Relaxed structures from a DFT study of Mg on Hf's site near the interface of amorphous HfO2 on amorphous InGaZn4O7

They can include metastable forms and reference structures, such as a clean host or a free molecule. Learned potentials proposed many of the starting structures, and made any amorphous part.

A periodic cell (Ga22Hf79In22MgO314Zn88), relaxed in HSE06:
526
Lattice="11 11 0 -11 11 0 0 0 26.5684" pbc="T T T"
O -6.617 8.614 0.132
O 4.383 8.616 0.138
O -0.059 7.106 0.543
O -0.05 18.116 0.535
O 2.94 6.482 0.661
O 2.943 17.486 0.655
In 1.47 2.499 0.835
O -1.281 20.495 0.848
O -4.23 8.963 0.908
O 6.774 8.957 0.906
O -1.284 9.49 0.878
In 1.472 13.504 0.855
Zn 0.177 21.773 1.037
Zn -3.661 7.095 1.103
Zn 0.163 10.779 1.056
Zn -3.654 18.09 1.098
O -4.835 5.54 1.316
O -4.832 16.538 1.319
Zn -8.143 8.371 1.439
Zn -5.094 12.778 1.409
Zn 5.906 12.782 1.42
O 1.286 4.46 1.457
Zn 2.862 8.366 1.456
O 1.863 9.962 1.505
O -5.85 10.971 1.506
O 5.162 10.969 1.51
O 1.294 15.468 1.468
O -9.149 9.953 1.558
In -3.014 10.497 1.566
In 7.987 10.497 1.555
O -0.128 1.573 2.009
Zn 4.423 6.031 1.971
O -0.128 12.575 2.026
Zn 4.418 17.027 1.965
Zn -0.831 7.909 2.179
Zn -7.682 11.064 2.18
Zn 3.325 11.064 2.169
Zn -0.829 18.917 2.169
O -3.173 12.416 2.288
O 7.83 12.419 2.272
Zn 5.538 9.137 2.491
Zn -5.464 9.151 2.493
O -8.373 12.869 2.464
O 2.63 12.867 2.478
O -5.589 14.206 2.586
O 5.409 14.216 2.592
O -2.103 4.109 2.686
Zn -4.082 4.364 2.701
O -2.104 15.108 2.688
Zn -4.084 15.359 2.704
Ga -1.691 2.349 2.755
O -2.57 7.228 2.781
Ga -1.694 13.349 2.766
O -2.562 18.228 2.774
O -6.761 7.809 2.871
O 4.234 7.802 2.886
Zn 1.479 5.158 3.204
Zn 1.485 16.167 3.213
O 3.46 5.407 3.603
O -3.955 9.947 3.573
O 7.054 9.944 3.563
O 3.464 16.421 3.616
Zn 0.991 1.836 3.713
O 0.118 6.491 3.658
Zn 0.993 12.844 3.726
In -7.256 14.207 3.726
In 3.748 14.204 3.738
O 0.119 17.493 3.66
O -0.738 9.155 3.923
O -0.739 20.159 3.908
O -7.015 10.579 4.027
O 3.981 10.581 4.022
In -1.949 5.688 4.124
In -1.952 16.69 4.122
O 1.733 3.517 4.433
Zn -2.788 8.648 4.408
Zn 8.212 8.65 4.407
Zn -5.218 11.226 4.4
Zn 5.784 11.19 4.413
O 1.74 14.527 4.439
O -1.035 1.869 4.494
O -1.034 12.871 4.502
O -3.901 4.868 4.626
Ga 3.617 7.028 4.614
O 2.189 8.342 4.59
O -3.906 15.873 4.624
Ga 3.641 18.059 4.583
O 2.192 19.338 4.599
Zn -0.858 10.933 4.716
Zn 10.138 10.93 4.718
Ga 0.406 7.933 4.776
Ga 0.401 18.941 4.769
O -5.982 13.078 5.041
O 5.026 13.064 5.044
O -9.731 11.294 5.103
O 1.275 11.295 5.099
Ga -8.268 10.024 5.178
Ga 2.735 10.019 5.176
Zn -4.629 14.364 5.502
Zn 6.371 14.356 5.494
O -2.707 7.178 5.667
O -5.94 7.384 5.699
O 5.047 7.376 5.714
O -2.718 18.181 5.663
Zn 1.056 4.665 5.913
O -0.948 4.945 5.86
Zn 1.047 15.673 5.918
O -0.954 15.948 5.859
Zn -1.429 3.047 6.095
Zn -4.465 6.139 6.085
O -2.103 10.426 6.106
O 8.908 10.417 6.116
Zn -1.428 14.052 6.1
Zn -4.475 17.14 6.084
O 2.386 6.074 6.237
O 2.37 17.072 6.295
O 6.01 10.823 6.401
O -4.992 10.865 6.392
O 0.092 7.921 6.581
O 0.073 18.927 6.57
Ga 1.183 1.336 6.66
Zn -5.633 8.99 6.742
Ga 1.195 12.33 6.659
O -3.227 13.424 6.743
O 7.774 13.408 6.744
Zn 5.32 8.944 6.837
Zn -6.332 12.334 6.781
Zn 4.685 12.294 6.775
O 0.463 2.982 6.94
O -7.697 9.489 6.884
O 3.284 9.489 6.893
Ga -3.312 11.517 6.94
Ga 7.683 11.492 6.95
O 0.471 13.975 6.926
O -5.642 15.497 6.896
O 5.371 15.507 6.899
In -1.522 6.548 7.322
Zn -0.821 9.56 7.334
In -1.541 17.559 7.319
O -8.148 12.114 7.4
O 2.865 12.111 7.403
Zn -0.813 20.564 7.369
Zn 3.713 5.31 7.483
Zn 3.714 16.292 7.485
Zn 2.021 7.663 7.551
Zn 1.982 18.642 7.551
O 0.116 0.293 7.737
O 0.121 11.277 7.719
O -3.35 5.51 7.985
O -3.377 16.538 7.99
O -4.645 8.336 8.341
O 6.279 8.331 8.436
In 6.595 14.643 8.422
In -4.431 14.681 8.445
Ga -8.327 10.447 8.467
Ga 2.684 10.448 8.49
O -5.777 13.042 8.53
O 5.257 13.007 8.512
Zn 0.631 3.871 8.748
O -1.631 8.39 8.716
O -3.305 11.265 8.748
Zn 0.65 14.881 8.719
O -0.325 16.561 8.726
O -1.615 19.386 8.747
O -0.337 5.553 8.758
O 3.497 6.87 8.791
O 7.711 11.247 8.757
O 1.465 20.076 8.832
O 2.596 4.147 8.924
O 1.479 9.083 8.863
O 2.619 15.138 8.897
O 3.498 17.883 8.866
Zn 3.339 13.349 9.209
Zn -7.692 13.363 9.256
Zn -6.348 8.34 9.43
Ga 0.273 0.919 9.471
Ga 0.259 11.912 9.45
In -4.215 6.429 9.613
O -6.783 10.24 9.575
O 4.203 10.241 9.631
Zn -5.238 11.525 9.577
Zn 5.768 11.508 9.617
In -4.269 17.489 9.612
Zn 4.56 8.3 9.69
In -3.313 9.343 9.788
In 7.707 9.337 9.828
O -8.925 11.754 9.832
O 2.063 11.786 9.824
O -0.292 13.584 9.818
O -0.271 2.579 9.893
O 5.372 15.891 10.03
O -5.646 15.926 10.053
In -0.118 8.925 10.223
In -0.069 19.927 10.276
In 3.296 5.531 10.445
O -0.887 10.864 10.372
O 10.143 10.87 10.407
Zn -2.759 12.357 10.445
Zn 8.304 12.369 10.425
O -3.648 14.126 10.413
O 7.398 14.129 10.401
In 3.326 16.487 10.443
Ga -0.696 5.898 10.504
Ga -0.727 16.917 10.456
O -4.918 7.954 10.826
O -2.549 6.089 10.91
O 6.23 8.036 10.944
O -2.569 17.11 10.868
O 0.501 7.163 11.049
O 4.082 13.119 11.048
O 0.535 18.112 11.05
O -4.107 10.98 11.087
O 6.958 11.013 11.105
O -6.984 13.124 11.102
Zn -5.46 14.354 11.373
Zn 5.601 14.354 11.365
O -2.091 8.858 11.47
In -7.609 10.991 11.517
In 3.334 11.024 11.542
O -2.014 19.857 11.496
O 3.731 7.317 11.598
Zn -2.585 15.274 11.637
Zn -2.513 4.23 11.655
O -0.579 15.56 11.712
O -0.506 4.544 11.751
Zn -0.23 13.634 11.772
Zn -0.174 2.599 11.885
O -9.346 9.784 11.883
O 1.589 9.918 11.976
Zn 2.009 8.043 12.097
O 2.306 15.621 12.077
O 3.732 17.874 12.095
Zn 2.08 18.93 12.107
O 2.417 4.682 12.162
Zn -1.571 10.605 12.223
Zn 9.387 10.625 12.239
O -1.909 12.597 12.283
O 9.094 12.612 12.317
Zn 2.76 13.695 12.415
Ga -5.805 7.936 12.51
O -6.273 9.695 12.531
Zn -2.762 18.392 12.513
Zn -2.691 7.378 12.556
Ga 5.161 8.029 12.588
O 4.748 9.834 12.597
Zn -8.283 13.623 12.561
Zn -4.66 10.789 12.948
Zn 6.397 10.849 12.945
O 1.027 12.89 12.999
Zn 0.584 16.455 13.044
O 1.023 1.766 13.12
Zn 0.667 5.386 13.151
O -5.803 14.996 13.188
O 5.187 15.033 13.172
O -4.481 7.046 13.444
O 6.49 7.019 13.436
Zn -9.95 10.851 13.502
O -7.184 11.878 13.467
O 3.732 12.012 13.467
O -2.772 4.106 13.582
O -2.793 15.104 13.571
Zn 3.527 16.134 13.604
O 1.433 7.179 13.719
Zn 1.027 10.912 13.703
Zn 3.513 4.928 13.79
O -4.438 12.602 13.793
O 6.579 12.646 13.826
Ga -2.726 13.268 13.847
O 1.375 18.175 13.752
O -1.479 6.692 13.922
O -0.807 9.986 13.872
Ga 8.321 13.283 13.904
O -1.489 17.69 13.875
O -0.788 21.01 13.883
Zn -4.462 5.089 14.009
Zn -4.495 16.081 14.008
Zn -0.249 8.127 14.295
O -3.844 9.598 14.297
O 7.172 9.589 14.256
Zn -0.292 19.143 14.287
O 2.979 14.263 14.414
O 3.02 3.138 14.485
O 4.5 8.233 14.642
Zn 4.07 10.323 14.595
O -0.037 15.318 14.636
O 0.009 4.334 14.689
Zn -6.953 10.293 14.655
Hf -6.174 13.241 14.725
Hf 4.829 13.28 14.683
O -6.543 8.296 14.767
O 2.187 9.795 14.915
O -8.945 9.882 14.921
Hf 1.165 13.743 14.997
Mg 1.218 2.853 15.14
O -1.705 12.54 15.186
O 9.318 12.472 15.22
Hf -1.636 5.233 15.347
Hf -1.719 16.268 15.322
O 3.15 5.841 15.439
Hf 2.559 7.772 15.377
Hf -2.263 10.347 15.373
Hf 8.704 10.343 15.357
O 3.093 16.802 15.435
Hf 2.579 18.72 15.359
Hf 6.482 7.846 15.516
Hf -4.472 7.862 15.53
O -3.715 5.912 15.637
O 0.966 11.918 15.622
O -3.723 16.915 15.629
O 4.76 11.732 16.024
O -5.825 14.815 16.041
O 5.116 14.813 16.041
O 0.632 7.943 16.122
O -2.547 8.385 16.137
O -6.226 11.702 16.066
O 0.625 19.009 16.149
O -2.565 19.361 16.123
O -2.782 3.752 16.231
O -2.785 14.787 16.25
O 1.105 1.152 16.434
O 7.505 11.465 16.545
O -0.742 10.018 16.602
O -3.452 11.471 16.574
O -0.786 21.01 16.608
Hf -9.775 10.074 16.831
O 1.851 14.359 16.828
O 1.844 3.567 16.939
Hf 1.307 10.315 16.87
O -5.645 6.565 17.005
O 5.372 6.584 17.01
O -5.123 9.097 17.029
O 5.832 9.126 16.97
Hf 3.43 4.728 17.112
Hf 3.405 15.677 17.136
O -1.166 17.04 17.107
O -1.198 6.053 17.168
O -8.125 8.751 17.154
O 2.892 8.775 17.178
Hf -2.256 13.084 17.218
Hf 8.708 13.051 17.236
Hf -4.388 4.726 17.367
Hf -0.905 8.059 17.447
Hf -4.386 15.715 17.383
Hf -0.979 19.02 17.459
O -9.015 11.888 17.594
Hf -5.145 11.069 17.683
Hf 5.818 11.09 17.663
O -0.787 3.565 18.089
O 1.949 11.725 18.086
O -0.747 14.526 18.072
Hf -6.53 7.928 18.176
Hf 4.462 7.942 18.182
O -0.856 1.061 18.323
O -0.851 12.042 18.301
O -3.746 13.862 18.336
O 7.233 13.879 18.332
O 2.979 17.248 18.35
Hf 0.85 2.498 18.434
O 3.001 6.256 18.383
Hf 0.91 13.325 18.521
O -6.107 15.264 18.514
O 4.883 15.27 18.502
O 0.331 9.402 18.629
O 0.347 20.375 18.619
O -3.301 16.846 18.746
O -3.351 5.841 18.768
O -2.24 8.668 18.927
O -6.317 9.895 18.949
O -2.249 19.68 18.926
O 4.73 9.886 18.965
O -3.525 11.275 19.038
O 7.486 11.322 18.995
Hf -1.475 5.171 19.218
O -5.929 12.493 19.216
O 5.072 12.496 19.211
O 2.308 14.813 19.238
Hf -1.449 16.098 19.211
O 2.279 3.789 19.373
O 0.3 6.871 19.365
O 0.288 17.862 19.355
Hf -1.648 10.613 19.571
Hf 9.333 10.64 19.573
O 5.624 7.433 19.835
O -5.389 7.452 19.832
Hf 1.839 5.687 20.13
Hf 4.173 14.234 20.091
Hf -6.819 14.25 20.105
Hf 1.833 16.68 20.109
Hf -3.356 7.708 20.296
Hf 7.649 7.685 20.301
Hf -3.801 12.985 20.323
Hf 7.187 13.004 20.328
O 0.615 1.996 20.449
O -2.369 3.648 20.383
Hf 1.048 8.768 20.369
O -8.648 10.374 20.433
O -2.359 14.638 20.389
Hf 1.052 19.766 20.381
O 0.622 13 20.52
O 2.38 10.314 20.562
Hf -6.651 10.97 20.561
Hf 4.338 10.968 20.558
O -0.082 4.688 20.741
O 2.721 7.587 20.687
O -0.064 15.672 20.742
O 2.722 18.589 20.662
O -2.025 12.126 20.846
O -2.035 6.423 20.945
O 8.961 12.132 20.859
O -2.031 17.401 20.948
O -0.148 21.336 21.035
O -0.14 10.336 21.053
O -5.104 14.409 21.123
O 5.875 14.419 21.116
O 3.608 5.055 21.217
O -7.668 12.66 21.183
O 3.321 12.665 21.186
O 3.568 16.015 21.196
O -2.662 9.517 21.29
O 8.325 9.516 21.279
O -4.851 11.516 21.434
O 6.143 11.513 21.423
Hf -0.98 2.749 21.54
Hf -0.994 13.732 21.578
Hf -6.32 7.378 21.674
Hf 4.68 7.355 21.672
Hf -9.437 11.732 21.789
Hf 1.571 11.711 21.838
O -6.318 9.446 21.895
O 4.694 9.434 21.887
O -0.055 7.985 22.069
O -0.064 18.987 22.06
O -4.312 7.996 22.16
O 6.695 7.981 22.16
O 1.391 5.93 22.326
O 1.389 16.938 22.318
Hf -0.793 5.897 22.48
Hf -0.79 16.889 22.479
O -5.253 5.889 22.642
O 5.759 5.881 22.665
Hf -4.427 10.045 22.727
Hf 6.558 10.037 22.719
O -3.148 13.524 22.675
O 7.818 13.526 22.666
Hf -1.13 9.85 22.845
Hf 9.847 9.849 22.822
O -0.155 1.176 22.908
O -9.329 9.719 22.926
O -0.163 12.164 22.942
O 1.74 3.277 22.955
O 1.621 9.731 23.005
O 1.741 14.275 22.986
Hf -4.454 15.061 22.98
Hf 6.534 15.068 22.978
O -0.709 3.936 23.185
Hf 2.964 4.697 23.155
O -0.704 14.938 23.201
Hf 2.961 15.701 23.151
O -2.731 5.485 23.442
O 3.563 7.251 23.37
Hf 1.54 7.716 23.445
O 3.552 18.241 23.357
Hf 1.528 18.721 23.439
O -2.726 16.48 23.451
O -2.729 10.871 23.565
O 8.265 10.874 23.553
O -6.38 14.485 23.632
O 4.617 14.492 23.642
O -8.646 12.004 23.744
O -2.171 8.255 23.779
O 2.347 11.999 23.784
O -2.179 19.263 23.778
Hf -3.902 7.076 24.095
Hf -3.905 18.072 24.096
O -5.275 11.587 24.227
O 5.716 11.586 24.224
Hf 0.54 2.473 24.465
O -0.037 6.724 24.469
O -4.96 8.885 24.502
O 6.038 8.883 24.502
Hf 0.542 13.47 24.491
O -0.042 17.724 24.464
Hf 7.748 12.501 24.64
O -0.228 9.665 24.735
Hf -3.243 12.499 24.654
O -0.194 20.642 24.676
Hf -6.946 12.881 24.841
Zn -1.866 4.123 24.887
O 2.463 5.664 24.88
Hf -9.159 10.442 24.937
Hf 4.051 12.885 24.853
Zn -1.866 15.131 24.899
O 2.457 16.669 24.879
Hf 1.832 10.433 24.995
O -3.825 14.565 24.972
O 7.178 14.571 24.968
O -1.46 2.087 25.08
O -1.46 13.094 25.106
O 2.164 19.431 25.242
O -5.414 6.118 25.252
O 5.589 6.121 25.267
O 2.148 8.414 25.263
Hf -7.105 7.162 25.47
Hf 3.897 7.162 25.482
O 2.388 2.889 25.582
Hf -1.152 8.091 25.638
O 2.393 13.895 25.607
Hf -1.15 19.096 25.627
O -0.017 4.101 25.722
O -7.348 11.016 25.727
O 3.658 11.022 25.747
O -0.019 15.104 25.738
O -2.816 7.002 25.904
O -2.804 17.996 25.902
O 0.82 0.859 26.024
Hf -5.453 10.179 26.063
Hf 5.55 10.178 26.062
O 0.813 11.875 26.052
O -3.728 11.383 26.314
O 7.277 11.375 26.3
Zn -5.105 15.396 26.263
Zn 5.9 15.397 26.259
Hf 1.084 5.632 26.402
O -5.902 13.594 26.365
O 5.11 13.593 26.37
Hf 1.086 16.632 26.407
